Computed values

According to DFT-r2SCAN, a (11-20) slab of hexagonal Zr₅CuSn₃ intermetallic (P6₃/mcm, no. 193) has a γ_surf of 1.69 J/m2. At the r²SCAN+rVV10 level, a (331) slab of Heusler Ru₂TiSn (Fm-3m, no. 225) shows a γ_surf of 2.79 J/m2.